DFT results

- N on C's site with added H near the interface of nitrided SiO2 on the polar faces of 4H-SiC, 6.4 Å into the 4H-SiC from interface 1, the Si face, (0001), of 4H-SiC against nitrided SiO2: HISS (remark: one site in one model; a metastable level in HSE06; the passivant doesn't stay bonded at the defect; its depth differs with its charge; the same calculation in HSE06 missed its lab check) trap energy E$_{T}$ − E$_{V}$ for the +2/+1 transition, with E$_{V}$ of 4H-SiC 2.24 eV